{"formula": "Sr3ZrO5", "sg": "#140", "xc": "r²SCAN+rVV10", "computed bandgap [eV]": 3.24}
{"formula": "Ba3Sc2O6", "sg": "I4/mmm", "xc": "HSE06", "computed bandgap [eV]": 3.41}
{"formula": "Rb2PtC2", "sg": "#164", "xc": "G0W0 with spin-orbit coupling", "computed bandgap [eV]": 1.88}
{"formula": "LiNO3", "sg": "#167", "case": "non-spin-polarized", "xc": "r²SCANh", "computed bandgap [eV]": 4.78}
{"formula": "BiAsSe3", "sg": "#62", "xc": "DD-RSH-CAM with spin-orbit coupling", "computed bandgap [eV]": 1.06}
{"formula": "cubic Na3SbSe4", "xc": "G0W0 with spin-orbit coupling", "computed bandgap [eV]": 2.57}
{"formula": "Cr2TeO6", "sg": "P42/mnm", "xc": "HSE06", "computed bandgap [eV]": 3.47}
{"formula": "HgGa4Sb4Te", "sg": "#160", "xc": "HSE06", "computed bandgap [eV]": 0.57}